Calculated properties

DFT (r2SCAN) run on tetragonal AlPt₅Ge (space group No. 123) finished: density ρ = 16.41 g/cm³, mean nearest-neighbour (NN) spacing = 2.593 Å, unit-cell edge length a = 3.929 Å, lattice constant c = 7.049 Å, Al-site bond length averaged over the 12 nearest neighbours = 2.763 Å
DFT (r2SCAN) run on D03 GaMn₃ (space group No. 225) (remark: not the ground state) finished: density ρ = 7.422 g/cm³, mean nearest-neighbour (NN) spacing = 2.573 Å, unit-cell edge length a = 5.943 Å, shortest Ga nearest-neighbor distance = 2.573 Å [expt.: GaMn3 (D0_3, Fm-3m): a = 5.91 Å (cubic, out-of-plane parameter, film on V (001)); GaMn3 (tetragonal, I4/mmm): density 7184 kg/m³ (300 K, from X-ray cell)]
DFT (r2SCAN) run on hexagonal GaW₄GeC₂ (space group No. 187) finished: density ρ = 14.03 g/cm³, mean nearest-neighbour (NN) spacing = 2.273 Å, unit-cell edge length a = 3.122 Å, lattice constant c = 12.64 Å, W-site bond length averaged over the 3 nearest neighbours = 2.130 Å
HSE06+D3 run on orthorhombic Br₃F (space group No. 36) finished: density ρ = 3.422 g/cm³, mean nearest-neighbour (NN) spacing = 2.082 Å, unit-cell edge length a = 7.480 Å, lattice constant b = 8.598 Å, lattice constant c = 7.807 Å, mean distance between the Br site and its first-shell neighbors = 2.163 Å
DFT (r2SCAN) run on Ti2N2O (space group P-3m1) finished: density ρ = 4.678 g/cm³, mean nearest-neighbour (NN) spacing = 2.024 Å, unit-cell edge length a = 3.266 Å, lattice constant c = 5.372 Å, O-site bond length averaged over the 12 nearest neighbours = 2.513 Å
hybrid DFT (HSE06) run on monoclinic Ag₂MgGeTe₄ (space group No. 5) finished: density ρ = 5.333 g/cm³, mean nearest-neighbour (NN) spacing = 2.680 Å
DFT-PBEsol run on monoclinic Zn₆S₃SeTe₂ (space group No. 8) finished: density ρ = 5.069 g/cm³, mean nearest-neighbour (NN) spacing = 2.391 Å, unit-cell edge length a = 14.78 Å, lattice constant b = 3.990 Å, lattice constant c = 9.503 Å, β (conventional cell) = 105.9 deg
DFT-PBEsol run on KBaSrO6At (space group F-43m) finished: density ρ = 5.742 g/cm³, mean nearest-neighbour (NN) spacing = 2.238 Å, unit-cell edge length a = 8.704 Å, K-site bond length averaged over the 6 nearest neighbours = 2.376 Å
DFT (r2SCAN) run on tetragonal AlW₂Nb (space group No. 123), P4/mmm-type order, 33% pairs of dissimilar atoms finished: density ρ = 12.48 g/cm³, mean nearest-neighbour (NN) spacing = 2.725 Å
DFT (r2SCAN) run on Cd2LaPt (space group Cmcm) finished: density ρ = 9.942 g/cm³, mean nearest-neighbour (NN) spacing = 2.882 Å, unit-cell edge length a = 4.303 Å, lattice constant b = 10.11 Å, lattice constant c = 8.580 Å, Cd-site bond length averaged over the 12 nearest neighbours = 3.222 Å
DFT (r2SCAN) run on BaCuO6I (space group P-31m) finished: density ρ = 5.031 g/cm³, mean nearest-neighbour (NN) spacing = 2.056 Å, unit-cell edge length a = 5.382 Å, lattice constant c = 11.15 Å
hybrid DFT (HSE06) run on tetragonal In₂Ca₃O₆ (space group No. 139) finished: density ρ = 4.625 g/cm³, mean nearest-neighbour (NN) spacing = 2.120 Å, unit-cell edge length a = 4.058 Å, lattice constant c = 19.44 Å, In-site bond length averaged over the 5 nearest neighbours = 2.068 Å
rev-vdW-DF2 run on orthorhombic LiO₂I (space group No. 63) finished: density ρ = 4.321 g/cm³, mean nearest-neighbour (NN) spacing = 1.938 Å, unit-cell edge length a = 5.622 Å, lattice constant c = 6.207 Å, I-site bond length averaged over the 2 nearest neighbours = 1.907 Å
DFT (r2SCAN) run on rhombohedral Zr₆CSn (space group No. 148) finished: density ρ = 6.692 g/cm³, mean nearest-neighbour (NN) spacing = 2.380 Å, unit-cell edge length a = 8.692 Å, lattice constant c = 7.714 Å, Sn-site bond length averaged over the 12 nearest neighbours = 3.210 Å
DFT-PBEsol run on orthorhombic PtTiO₄ (space group No. 44) finished: density ρ = 8.004 g/cm³, mean nearest-neighbour (NN) spacing = 1.953 Å, unit-cell edge length a = 6.443 Å, lattice constant b = 6.481 Å, lattice constant c = 12.20 Å
DFT (r2SCAN) run on orthorhombic Sn₂HfLa₂ (space group No. 71) finished: density ρ = 7.616 g/cm³, mean nearest-neighbour (NN) spacing = 3.108 Å, unit-cell edge length a = 4.545 Å, lattice constant b = 6.602 Å, lattice constant c = 10.08 Å, Hf-site bond length averaged over the 4 nearest neighbours = 2.906 Å